Computed values

Crystal & Symmetry & System & Theory & Cell volume per atom [Å³/atom] \\
\hline
Ag$_{4}$SnSb & #123 & +0.5% biaxial strain in the (110) plane & OFR2 & 19.8 \\